PBE run on alpha-lanthanum carbide, B-on-C substitution, sublattice concentration 1/16 finished: electronic DOS in a window of about ±0.4 eV centered on the Fermi energy = 0.327 states/eV per atom
PBE+D3(BJ) run on ordered Hf₀.₅Zr₀.₅STe [Pm, No. 6] finished: electronic DOS in a window of about ±0.4 eV centered on the Fermi energy = 0.210 states/eV per atom
PBEsol run on TaTi₂Se₆, P-on-Se substitution (next to 3 Ti) in a sheet, doped with 5.56% phosphorus finished: electronic DOS in a window of about ±0.4 eV centered on the Fermi energy = 0.383 states/eV per atom
LAK run on Ag₃Cu₃In₂ [Pmm2, No. 25], Mg-on-In substitution (next to 4 Ag, 2 Cu and 6 In), doped with 25% magnesium finished: electronic DOS in a window of about ±0.4 eV centered on the Fermi energy = 0.299 states/eV per atom
rev-vdW-DF2 run on CrNbSe4 [Pmn21] finished: electronic DOS in a window of about ±0.4 eV centered on the Fermi energy = 0.454 states/eV per atom, spin polarisation near the Fermi level = 9.06 %, maximum spin magnetic moment on a single atom = 2.445 μB
PBEsol run on PtCu₄ [Immm, No. 71] finished: electronic DOS in a window of about ±0.4 eV centered on the Fermi energy = 0.382 states/eV per atom
PBEsol run on yttrium nickel borocarbide [I4/mmm, No. 139] finished: electronic DOS in a window of about ±0.4 eV centered on the Fermi energy = 0.392 states/eV per atom
PBEsol run on WSiC2 [P63mc] finished: electronic DOS in a window of about ±0.4 eV centered on the Fermi energy = 0.389 states/eV per atom